DFT results

Rb$_{2}$NaVOF$_{5}$ (space group No. 107) by r2SCAN+U -> Rb-site V$_{zz}$ 0.54 ×10²¹ V/m², η of the EFG at Rb 0.47, modulus of the rubidium nuclear quadrupole coupling e²Qq/h 1.76 MHz, highest ν$_{NQR}$(Rb) 0.911 MHz, Na-site V$_{zz}$ -0.16 ×10²¹ V/m², η of the EFG at Na 0.00
Ta$_{3}$V$_{2}$Ru (space group No. 123) by r2SCAN -> V-site V$_{zz}$ 2.13 ×10²¹ V/m², η of the EFG at V 0.00, modulus of the vanadium nuclear quadrupole coupling e²Qq/h 2.68 MHz, highest ν$_{NQR}$(V) 0.574 MHz, Ru-site V$_{zz}$ -5.28 ×10²¹ V/m², η of the EFG at Ru 0.00